Within r2SCAN+rVV10, In-substituted polar orthorhombic ZrO2 with In on 6.25% of cation sites and 1.56% of the O sites vacant to compensate it ((111) film, equibiaxial strain +2%, one SQS realization, cell contents Zr30In2O63) is found to have a mean Born charge of indium of 3.63 e, a mean Born charge of zirconium of 5.34 e and a mean Born charge of oxygen of -2.66 e.
the gas-phase dissociative electron attachment e⁻ + ScCl2(OMe) → ScCl(OMe) + Cl⁻ was studied in PBE0-D3(BJ)//ωB97X-D3(BJ) (remark: not checked against measurements), where its 0 K thermochemical threshold energy equals 1.67 eV.
Within PBEsol on HSE06 geometries, a phosphorus atom occupying a silicon lattice site in sinoite (Si2N2O) (charge -2, spin 1/2, about C1 symmetry, nucleus: O with 1 Si at 1.62 Å and 1 P at 1.63 Å, 1.63 Å from the atom with the most spin) (remark: this charge is never the stable one) is found to have an isotropic part of the ¹⁷O hyperfine tensor of -2.43 MHz, an anisotropic ¹⁷O hyperfine coupling constant b (A∥ = a + 2b) of -9.52 MHz, an e²qQ/h for ¹⁷O of -5.01 MHz and a spin density integrated over the atom's Voronoi cell of 0.061 electrons.
face-centered cubic Tl (r2SCAN-optimized geometry) was studied in HSE06 + Boltzmann transport with a constant relaxation time (remark: the same calculation in r2SCAN missed its lab check on Hall coefficients for a constant mean free path; the lattice has imaginary phonons at 295 K in one or more functionals), where its ordinary Hall coefficient R_0 in the weak-field limit at 295 K (negative for electron-like carriers) equals 0.127 ×10⁻¹⁰ m³/C.